Simulation summary

Formula, Symmetry, Method, Remark, Result
CsHg2ScCl6, I-4m2, HISS, -, calculated band gap by HISS 3.24 eV; calculated excess of the least direct gap over the band gap by HISS 0.00 eV
BiSb(AsO4)2, Pm, r²SCAN, -, "highest vibration at Γ, without the longitudinal shift 920 cm⁻¹; strongest Raman line between 700 and 1400 cm⁻¹ 810 cm⁻¹; scattering efficiency of the strongest Raman line between 700 and 1400 cm⁻¹ 84.8 10⁻⁹ per cm and steradian; scattering efficiency of all the Raman lines between 700 and 1400 cm⁻¹, longitudinal ones aside 350.4 10⁻⁹ per cm and steradian; share of the strongest Raman line between 700 and 1400 cm⁻¹ in the spectrum's area 6 %"
Pb3O2(CO3), Pna21, r2SCAN+rVV10, -, net magnetic moment 0.0 μB/atom
ScTeCl, Pmmn, r2SCAN+D4, -, "lowest optical vibration 57 cm⁻¹; highest vibration at Γ, with the longitudinal shift 311 cm⁻¹; total width of the hyperbolic ranges 147 cm⁻¹; lowest polar vibration 104 cm⁻¹"
Pt4BeZn2, P4/mmm, r²SCAN, -, formation energy -0.5 eV/atom
SrNi2B2C, I4/mmm, r²SCAN, -, formation energy -0.3 eV/atom
B2SeS, P63mc, r²SCAN, -, "electron mass in the lightest direction 0.34 mₑ; electron mass in the heaviest direction 1.69 mₑ; density-of-states mass of the electrons 3.31 mₑ; electrons' distance to the next band at their edge 0.32 eV; electrons' least distance to the next band, among the states near their edge 0.00 eV; hole mass in the lightest direction 0.31 mₑ"
CaCd(SeCN)4, C2, r²SCAN, without LO-TO splitting, highest zone-center phonon frequency 2176 cm-1